Calculated properties

| Crystal | Space group | Functional | Bulk modulus K [GPa] |
|---|---|---|---|
| TaNi2Al5 | I4/mmm | r2SCAN | 154 |
| lanthanum silver silicide (La3Ag4Si4) | Immm | r2SCAN | 87 |
| Zr-Au-Zn compound ZrAuZn | P6_3/mmc | r2SCAN | 133 |
| Mg-Ag-In compound Mg2Ag6In | P4_2/mnm | r2SCAN | 85 |